Calculated properties

Compound, Space group, Case, Functional, Remark, Result
single adsorbed Pd atom on θ-TaN(0001) bearing a full NH layer at the next N positions, -, -, RPBE, the same calculation in r2SCAN+rVV10 missed its lab check on barriers; an idealized termination, adatom migration barrier for hopping in the most favourable direction 0.034 eV
"SiH₃SiH₂ on Si-precovered (11.8 nm⁻²), Si-terminated TaSi₂(10-12)", -, slab area 1.53 × 10⁻¹⁴ cm² per cell, RPBE//rev-vdW-DF2, the same calculation in rev-vdW-DF2 missed its lab check on clean surfaces; the clean surface was searched harder than the layer, change in adsorption energy relative to the clean surface (positive = weaker binding) 0.07 eV
reaction ReF₆(g) + Si₂Cl₆(g) → Re(SiCl₃)F₅(g) + SiCl₃F(g), -, -, PW6B95-D3(BJ)//ωB97X-D3(BJ), not checked against measurements; strong spin-orbit coupling is left out, "Δ‡H at 298 K (doublet PES, referenced to separated reactants) 206.6 kJ mol⁻¹"
an adatom of Au on free-standing monolayer WSe2 (2H) under 4% biaxial tension, -, -, HSE06 hybrid DFT, -, preferred charge state when the Fermi level lies at the middle of the band gap 0.00 e; most positive stable charge state 1 e; lower end of the range of stable charges 0.00 e
oxygen-transfer redox reaction PtCl₂(CO)₂(g) + N₂O(g) → PtOCl₂(CO)₂(g) + N₂(g), -, -, ωB97M-V//ωB97X-D3(BJ), this method missed its lab check on activation energies; a lower saddle may exist; strong spin-orbit coupling is left out; a far lower saddle may exist, 298 K activation enthalpy for the triplet channel measured from the separated-reactant asymptote 313.6 kJ mol⁻¹
"In-Ga-Zn oxide (amorphous, 1:4:1 metal atomic ratio)", -, "O atom (neighbours Ga at 1.88 Å (which has 4 O), Ga at 1.95 Å (5 O), Ga at 1.95 Å (4 O); 3.85 Å from the defect) at an O vacancy (charge 0; the missing O was bonded to 2 Ga and 1 Zn; nearest metals Ga at 1.5 Å, Ga at 1.6 Å, Zn at 2.7 Å, Ga at 3.0 Å and Ga at 3.5 Å)", LAK on r2SCAN geometries, such values missed their lab check; a learned potential made the glass, oxygen-17 quadrupolar coupling C_Q 5.22 MHz; quadrupole asymmetry parameter η 0.35
α-cristobalite SiO₂(101) surface with 4.9 single silanol groups per nm², -, "band of the Si-O stretch of O bonded to Hf and Si (mixed with the Hf-O stretch of O bonded to Hf and Si; one mode per cell) at the reacting site after the step O-HfBr3* + H2O → O-HfBr2(OH)* + HBr (earlier: HfBr4 binds at O-H and loses Br as HBr), computational cell 1.6 nm² in area", DFT (PBEsol), not checked against measurements; the product may have lower forms, IR intensity per cell with the field normal to the surface 400 km/mol
InGaZnO₄ in a low-density amorphous state at 4.75 g/cm³, -, "O atom (bonded to 1 Ga and 2 Zn; 2.88 Å from the defect) at an O vacancy holding two H (charge 0; as two H on metals; the missing O was bonded to 1 In and 3 Zn; nearest metals Zn at 1.8 Å, In at 1.9 Å, Zn at 2.0 Å, Zn at 3.2 Å and Zn at 3.2 Å)", r2SCAN meta-GGA, such values missed their lab check; a learned potential made the glass; includes a lasting rearrangement of the glass, oxygen-17 quadrupolar coupling C_Q 5.11 MHz; quadrupole asymmetry parameter η 0.45
V_As–N complex near the Al₂O₃/cation-terminated In₀.₅Ga₀.₅As(001) interface, -, "2.0 Å inside In₀.₅Ga₀.₅As from interface 1, the cation-terminated top In₀.₅Ga₀.₅As (001) surface capped by Al₂O₃", r2SCAN meta-GGA, one site in one model; includes a wider rearrangement of the stack; not checked against measurements, "passivation reaction energy relative to N₂ molecules, with the Fermi level at In₀.₅Ga₀.₅As midgap (negative if exothermic) -0.35 eV; ΔE_pass for NH₃ → 3/2 H₂ passivation (exothermic < 0), EF at midgap of In₀.₅Ga₀.₅As 0.64 eV"
B-Ta₂O₅, -, platinum-on-tantalum substitution, r2SCAN with HSE06 band edges, a further charge may be stable, lowest stable net charge -5 e
the gas-phase dissociative ionization e⁻ + Te(NHMe)(NEtMe) → Te(NHMe)⁺ + NEtMe + 2 e⁻, -, -, PBE0-D3(BJ)//ωB97X-D3(BJ), not checked against measurements; a ground state's spin is unsure, reaction threshold energy from thermochemistry at 0 K 9.44 eV
solid Ga2(C7H16NO2)2(Me)4 (C7H16NO2 has SMILES COCCNCC(C)(C)[O-]), -, "molecular crystal, space group P-1, 2 formula units per primitive cell, hypothetical packing copied from the Al analogue", rev-vdW-DF2, -, ⟨Ga–O⟩ 2.045 angstrom; ⟨Ga–C⟩ 1.989 angstrom; ⟨Ga–N⟩ 2.364 angstrom; shortest intermolecular H···H distance 2.21 angstrom; shortest intermolecular d(C···H) 2.84 angstrom; shortest intermolecular d(O···H) 2.65 angstrom
Ga₂O₃ with an amorphous structure, -, "O atom (bonded to 3 Ga at 1.84 to 2.20 Å), non-defective cell, melt-quench realization 5", LAK on r2SCAN geometries, such values missed their lab check; a learned potential made the glass, oxygen-17 quadrupolar coupling C_Q 4.39 MHz
cubic GaP, -, "gallium-site vacancy adjacent to an interstitial hydrogen atom, charge 0, spin 1, about C3v symmetry, nucleus: Ga with 4 P at 2.36 Å, 4.6 Å from the atom with the most spin, mean of 3 alike", r2SCAN on HSE06 geometries, -, atomic spin population (Voronoi partitioning) -0.002 electrons
gaseous AlMe2(SMe), -, name: (methanethiolato)dimethylaluminium, G0W0@ωB97X-D3(BJ)//ωB97X-D3(BJ), not checked against measurements, "IE of occupied level 8, numbered from the top with degenerate levels merged 20.0 eV; IE of occupied level 9, numbered from the top with degenerate levels merged 22.0 eV; IE of occupied level 10, numbered from the top with degenerate levels merged 23.9 eV"
SiC, F-43m, "in uniaxial strain normal to (110), lateral lattice held", r2SCAN meta-GGA, -, frequency of the softest non-translational phonon mode in a small supercell under 21% tensile strain (negative values denote imaginary modes) 6.20 THz
on-surface decomposition of Al(CH₃CH(CH₂)CH₃)3Br* to Al(CH₃CH(CH₂)CH₃)2Br* and CH₃CH(CH₂)CH₃* on the Al-terminated D023 ZrAl₃(110) slab, -, -, harmonic transition-state theory on optB88-vdW//rev-vdW-DF2, "the same calculation in rev-vdW-DF2 missed its lab check on barriers; only an estimate, as no saddle converged", log₁₀ of the forward rate constant kf (s⁻¹) at 200 °C 9.5; log₁₀ of the forward rate constant kf (s⁻¹) at 300 °C 10.1; log₁₀ of the forward rate constant kf (s⁻¹) at 400 °C 10.5; log10 of the reverse reaction rate per site in s⁻¹ at unit coverages and 300 °C 6.0
TaAl₃, I4/mmm, "D022, uniaxial [001] tension under a fixed hydrostatic tension of 2 GPa, all other stress components relaxed, stress and strain taken as increments from the hydrostatic state", r2SCAN meta-GGA, past the first instability in r2SCAN, H(ε = 15%) − H(ε = 0) in tension 234.1 meV/atom; H(ε = 17.5%) − H(ε = 0) in tension 302.4 meV/atom; H(ε = 20%) − H(ε = 0) in tension 374.1 meV/atom; H(ε = 22.5%) − H(ε = 0) in tension 447.7 meV/atom; H(ε = 25%) − H(ε = 0) in tension 521.8 meV/atom; H(ε = 27.5%) − H(ε = 0) in tension 595.4 meV/atom
Cl adatom on bare NiAl(110), -, -, transition-state theory on rev-vdW-DF2 with r2SCAN+rVV10's prefactor, the same calculation in r2SCAN+rVV10 missed its lab check on barriers, per-path rate constant for hopping in the direction with the second-lowest barrier at 25 °C 4.1e+10 s⁻¹; per-path rate constant for hopping in the direction with the second-lowest barrier at 100 °C 1e+11 s⁻¹
MoC, P-6m2, "Re impurity, chemical potentials bounded by the elemental phases or spontaneous vacancy formation, competing compounds not considered", optB86b-vdW on r2SCAN geometries, the same calculation in r2SCAN missed its lab check; this route is in doubt, "equilibrium activation energy for diffusion by the Mo vacancy mechanism, relative to its most stable site (Mo-rich limit) 9.35 eV; activation energy for Mo-vacancy-mediated diffusion at equilibrium under C-rich conditions, referenced to the most stable site 8.90 eV"
"acetylacetone (enol) adsorbed on fluorinated α-Al2O3(1-102), with 8.2 terminal F and 8.2 bridging F per nm²", -, "coverage 0.82 × 10¹⁴ cm⁻², molecular state", ωB97M-V//r2SCAN+rVV10, "not checked against measurements; the surface is metastable, as it has a lower form; a bond of the surface opens", "adsorption energy, negative when adsorption is favourable -2.77 eV"
amorphous In-Ga-Zn oxide (In:Ga:Zn = 10:1:1), -, "In atom (neighbours O at 2.05, 2.06, 2.11, 2.15 and 2.30 Å; nearest metal In at 3.30 Å; 3.4 Å from the defect) at interstitial H (charge +1; as a hydroxyl; nearest metals Ga at 2.4 Å, In at 2.6 Å, In at 2.8 Å, In at 2.9 Å and Zn at 3.2 Å)", LAK ΔSCF on r2SCAN geometries, "not checked against measurements; a learned potential made the glass; includes a lasting rearrangement of the glass; without the cell's charged background, about 0.2 eV higher per unit of positive charge", indium 3d core-level binding energy minus its mean value in the film without defects -0.15 eV
amorphous-phase HfAl₂O₅, -, "reaction Hf-O + H2 → Hf-H + H-O of one molecule with one Hf-O bond, one representative scissile bond (2 Å), attacked Hf centre bound to 7 O, leaving-group O bound to 1 Al and 2 Hf at 103° and 121° to the scissile bond", transition-state theory on r2SCAN+rVV10, "not checked against measurements; a learned potential made the glass; includes the molecule's move from another atom, where it may react more easily; the attacked bond doesn't fully break; no tunnelling or back reaction", "log10 of the attempt frequency in s⁻¹ at 25 °C, including the zero-point energy factor 13.6; log10 of the attempt frequency in s⁻¹ at 400 °C, including the zero-point energy factor 13.1; log10 of the attempt frequency in s⁻¹ at 900 °C, including the zero-point energy factor 12.9"
amorphous In-Ga-Zn oxide (In:Ga:Zn = 1:2:1), -, "O atom (bonded to 1 Ga and 3 Zn; 3.53 Å from the defect) at an O vacancy with one H 2.4 Å away (charge -1; as H on metal; the missing O was bonded to 3 Ga; the metals nearest to the vacant site are Ga at 1.4 Å, Zn at 2.0 Å, Ga at 2.3 Å, Zn at 3.0 Å and Ga at 3.2 Å)", HSE06 on r2SCAN geometries, "such values missed their lab check; a learned potential made the glass; metals trap two of the electrons, and in HSE06 such forms are almost never as stable as charge +1", oxygen-17 quadrupolar coupling C_Q -2.27 MHz